Computed values

PET-OMAD-S (machine-learned potential) predicts that NaLi$_2$Ca$_6$N$_3$Se$_3$ [C2/m] has an E$_{form}$ of -1.2 eV per atom. r2SCAN meta-GGA gives neutral Vac_Ge (next to 2 S, 2 Se and 2 Te) in Ge6SSeTe4 [Pm] (relative to the pure elements, supercell of 24 atoms) a formation energy E$_f$ of 0.0 eV. r2SCAN meta-GGA predicts that YCuSb$_2$ [P4/nmm] has an average volume per atom of 23 A^3/atom. DFT (PBEsol) predicts that a (110) surface slab of HfPt$_2$Au (thickness ≈ 12 Å, Pd substituted for the outermost Au) has a work function Φ of 4.7 eV. MS0 predicts that ordered Pd$_4$Se$_{0.5}$S$_{0.5}$ [P$\bar{4}$] has a DOS within ~0.4 eV of E$_F$ of 0.578 states/eV per atom. MS-B86bl predicts that the (11$\bar{2}$0) facet of Bi$_2$Sb$_2$Te$_3$ [R$\bar{3}$m] (film thickness 8.7 Å) has an electron affinity (EA) of 4.1 eV. r2SCAN meta-GGA gives the (100) facet of Nb$_3$Ni$_5$Sb$_5$ [C2] (film thickness 4.6 Å) an average nearest-neighbor distance ⟨d$_{NN}$⟩ of 2.459 Å, a distance between the top and bottom atomic planes of the slab of 3.645 Å and a shortest interatomic contact of 2.365 Å. r2SCAN meta-GGA predicts that a neutral Zn vacancy defect in Hf$_2$ZnC [P2$_1$/m] (32-site supercell) has a DOS within ~0.4 eV of E$_F$ of 0.405 states/eV per atom. GAM gives the (100) facet of Li$_2$AgAsS$_4$ [I$\bar{4}$2m] (film thickness 13.9 Å) a VBM depth below vacuum of 6.0 eV. HSE06 hybrid DFT predicts that a substitutional Si impurity at the P site in ordered In$_{0.25}$Ga$_{0.5}$Al$_{0.25}$P [I$\bar{4}$] (sublattice concentration 1/16) has a calculated maximum gap around the Fermi energy of 1.660 eV and a calculated energy separation between the highest filled and lowest empty states of 0.000 eV. r2SCAN meta-GGA gives a substitutional Al impurity at the Ga site (site 1 of 4) in InGa$_4$NAs$_4$ [R3m] (sublattice concentration 1/16) a calculated energy separation between the highest filled and lowest empty states of 0.000 eV. DFT-LDA predicts that the (111) facet of PdZn$_3$ [Pm$\bar{3}$m] (film thickness 4.4 Å) (remark: doubtful) has a DOS within ~0.2 eV of E$_F$ of 0.434 states/eV per atom. MS-PBEl gives B$_5$PAs$_2$Sb$_2$ [Imm2] (remark: doubtful: it includes the strain energy of another functional's geometry) an E$_{form}$ of 0.1 eV per atom. r2SCAN meta-GGA predicts that PtCo$_2$Rh$_3$Al$_6$ [Cmmm] (remark: doubtful: it includes the strain energy of another functional's geometry) has a PtCo$_5$Al$_6$–PtRh$_5$Al$_6$ mixing energy (Cmmm endmembers as reference) of 0.818 meV atom⁻¹. HSE06 hybrid DFT predicts that a neutral Te vacancy defect (next to 3 Cd and 1 Hg) in ordered Cd$_{0.6}$Hg$_{0.4}$Te [Cm] (30-site supercell) has a calculated maximum gap around the Fermi energy of 1.097 eV and a calculated energy separation between the highest filled and lowest empty states of 1.097 eV. LDA+U gives the neutral F self-interstitial in cubic perovskite CsVF$_3$ (30-site supercell) a calculated maximum gap around the Fermi energy of 1.903 eV and a calculated energy separation between the highest filled and lowest empty states of 0.000 eV.